Calculated properties

Si(001)-(2×1), bare except at the reaction site, reaction I* + H* → HI(g) (recombinative desorption) at neighbouring atoms of two dimers in one row (Si-I and Si-H), slab model with a 2.36 nm² lateral cell | r2SCAN+rVV10 (remark: not checked against measurements; a bare dimer is flat rather than buckled in some state; the reference surface relaxed to a lower form) | energy change of reaction, final state = separated products 2.89 eV
the reaction MoCl4* + H* → MoCl3* + HCl* on Si-terminated hexagonal MoSi2(10-11) | RPBE//rev-vdW-DF2 (remark: this method puts whole depositions too far uphill; the surface itself rearranges) | energy change of the surface reaction, each species adsorbed on its own 0.32 eV
non-crystalline SiCN hydrogenated to 39 at.% H (cell formula Si<sub>36</sub>N<sub>22</sub>C<sub>28</sub>H<sub>54</sub>), reaction Si-CH3 + HCl → Si-Cl + CH4 of one molecule with one Si-CH3 bond, search over bonds of this kind, lowest result | r2SCAN on r2SCAN+rVV10 geometries (remark: the same calculation in r2SCAN+rVV10 missed its lab check on reaction energies; the glass is a bond-switching model) | ΔE<sub>rxn</sub> (vs. free molecule + empty glass, by-product removed to the gas phase, negative = favourable) -1.35 eV
elementary step WOF<sub>3</sub>* + * → WF<sub>3</sub>* + O* on tetragonal WSi<sub>2</sub>(112) with Si termination | r2SCAN+rVV10//rev-vdW-DF2 (remark: this method puts whole depositions too far uphill; the surface itself rearranges) | energy change of the surface reaction, each species adsorbed on its own 0.53 eV
CH<sub>2</sub>* + O* -> CH* + OH* on Cu (111) | rev-vdW-DF2 (remark: not checked against measurements) | energy change of the surface reaction, each species adsorbed on its own -0.15 eV
the reaction Me-amd* + H2O* → HMe-amd* + OH* on Ni(111), HMe-amd: N,N'-dimethylacetamidine, Me-amd: N,N'-dimethylacetamidinate | r2SCAN+rVV10//rev-vdW-DF2 (remark: not checked against measurements) | energy change of the surface reaction, each species adsorbed on its own -0.28 eV
clean a-HfO<sub>2</sub>, etch step *HfF3 + HF(g) → *HfF3-F + H (on 1 O) (HF splitting its H-F bond; once the site has reacted with 3 HF), periodic surface cell, 1.19 nm² in area | ωB97M-V//r2SCAN+rVV10 (remark: not checked against measurements; one patch of a glass that a learned potential made; other bonds change too; the product isn't quite the equation's) | energy of reaction, separated reactants to product -0.54 eV
amorphous InGaZnO4 with 6.9 OH per nm², reaction O-H* + O-SiHCl2* → (O)2SiHCl* + HCl (later ligand exchange; following O-H* + SiHCl3 → O-SiHCl2* + HCl; the grafted Si is bonded to one O of the surface), 1.16 nm² cell | RPBE//r2SCAN+rVV10 (remark: not checked against measurements; may be largely strain; one patch of a glass that a learned potential made) | energy change of reaction, final state = separated products 0.04 eV | ΔE<sub>rxn</sub> (adsorbed products, before desorption) -0.05 eV | energy of desorption of the gaseous product 0.10 eV
the reaction H2* + Cl* → HCl* + H* on Si-terminated CoSi2(111) | optB88-vdW//rev-vdW-DF2 (remark: not checked against measurements) | energy change of the surface reaction, each species adsorbed on its own 0.46 eV
H scission step SiHOC(CH<sub>3</sub>)(CHC(CH<sub>3</sub>)(O))* → SiOC(CH<sub>3</sub>)(CHC(CH<sub>3</sub>)(O))* + H* on the (321) facet of Mo | optB88-vdW//rev-vdW-DF2 (remark: not checked against measurements) | energy change of the surface reaction, each species adsorbed on its own -0.69 eV
reaction Al(EtCp)* → Al* + (EtCp)* on Al/Co-terminated CoAl(110) | RPBE//rev-vdW-DF2 (remark: this method puts whole depositions too far uphill) | energy change of the surface reaction, each species adsorbed on its own 1.09 eV
dried a-SiO<sub>2</sub> with strained, exposed Si sites and 1.4 free OH/nm², reaction O-H* + PCl3 → O-PCl2* + HCl, 1.45 nm² of surface per supercell | HSE06-D3(BJ)//r2SCAN+rVV10 (remark: not checked against measurements; one patch of a glass that a learned potential made; the slab has a lower form) | reaction energy to the adsorbed products, relative to the separated reactants -0.74 eV | E(separated products) − E(separated reactants) -0.50 eV | energy required to desorb the gaseous product 0.25 eV
amorphous SiOₓ with x = 1.5 (modelled as Si44O66), reaction Si-Si + H2O → Si-OH + H-Si of one molecule with one Si-Si bond, at one 2.41 Å bond picked for a low transition state, with the attacked Si bonded to 2 O and 2 Si, and the leaving Si to 4 Si at angles of 97°, 118° and 121° to the bond | r2SCAN+rVV10 (remark: this method missed its lab check on reaction energies; the glass is a bond-switching model) | energy of the product minus that of the free molecule plus the empty glass -0.35 eV
the reaction cyclo[CCCHCHCH]* → CCHCHCHC* on Si/Ti-terminated C54-TiSi2(131) (axes a < b < c) | optB88-vdW//rev-vdW-DF2 (remark: not checked against measurements) | energy change of the surface reaction, each species adsorbed on its own 0.42 eV
amorphous Si3N4 with 4.3 NH2 and 4.3 NH per nm², reaction N-H* + Ru(tmm)(CO)3 → N-Ru(CO)3(tmm·H)* (Ru(tmm)(CO)3 = tricarbonyl(trimethylenemethane)ruthenium) at a full inhibitor layer of benzoic acid (bound by PhCOOH + NH2* → C7H5O2* + NH3; 4.3 per nm²), less one molecule per cell,, 1.16 nm² cell | rev-vdW-DF2//r2SCAN+rVV10 (remark: not checked against measurements; its edge-sharing tetrahedra may be unusually reactive; one patch of a glass that a learned potential made; the slab has a lower form) | reaction energy to the adsorbed products, relative to the separated reactants 1.95 eV
borophosphosilicate glass with a 3:2:14 molar ratio of boron to phosphorus to silicon (model composition Si<sub>28</sub>B<sub>6</sub>P<sub>4</sub>O<sub>75</sub>), reaction Si-O + H2O → Si-OH + H-O of one molecule with one Si-O bond, one bond chosen as representative, 1.64 Å long, coordination 4 O at the attacked Si and 2 Si at the leaving O, angle at that O 128° | r2SCAN on r2SCAN+rVV10 geometries (remark: the same calculation in r2SCAN+rVV10 missed its lab check on reaction energies; the glass is a bond-switching model) | energy of the product minus that of the free molecule plus the empty glass 0.24 eV